Computed values

[r²SCAN] copper (No. 225), (111)[112̄] shear loading, all other σij = 0: minimum acoustic wave modulus ρv_min² (10.5% shear strain) = 12.9 GPa